Simulation summary

| crystal | case | theory | remark | result |
|---|---|---|---|---|
| a Si dangling bond (backed by three Si) near the interface of Al2O3 on Si(001) | 0.9 Å into the Si from interface 1, the upper (001) face of Si against Al2O3, total charge 0, reaction: Si• + NH3 → Si-NH2 + H | r²SCAN+rVV10 | one path at one site in one model; the bonds that change differ from those named; the released atom ends up bonded, not free; not checked against measurements | initial-state energy on the reaction path, measured from the bare neutral dangling bond and isolated NH3 -0.58 eV; saddle-point energy relative to the neutral dangling bond and NH3 at infinite separation 1.14 eV |
| C DB with three Si nearest neighbours near the interface of SiO2/4H-SiC, polar faces | 0.8 Å into the 4H-SiC from interface 2, the C face, (000-1), of 4H-SiC against SiO2, total charge 0, reaction: C• + NH3 → C-NH2 + H | r²SCAN+rVV10 | one path at one site in one model; not checked against measurements | initial-state energy on the reaction path, measured from the bare neutral dangling bond and isolated NH3 -1.01 eV; saddle-point energy relative to the neutral dangling bond and NH3 at infinite separation 2.28 eV; formation energy of the final state from the neutral dangling bond and gas-phase NH3 1.39 eV |